Q: What does r2SCAN+rVV10 give for monoclinic NaZnBi₆ in P2₁/m, #11?
A: The formation energy from the elements is -0.07 eV/atom.

Task: estimate the r²SCAN result for rhombohedral Ni₃ScO₆ in R3̄, #148.
Answer: theoretical density 5.64 g/cc, decomposition energy (negative if stable) 116 meV/atom and cohesive energy 5.13 eV/atom